We ran r2SCAN+rVV10 on 1L-NbOCl$_{2}$ in the NbOI$_{2}$-type phase (uniform polarization reversal at fixed lattice, s is the path length over all atoms) (remark: not checked against measurements) and found that its energy relative to the start at s = 0.04 Å is 2.7 meV per 8-atom cell, its energy relative to the start at s = 0.09 Å is 13.0 meV per 8-atom cell, its energy relative to the start at s = 0.14 Å is 20.6 meV per 8-atom cell, its energy relative to the start at s = 0.2 Å is 13.8 meV per 8-atom cell and its energy relative to the start at s = 0.26 Å is 9.0 meV per 8-atom cell.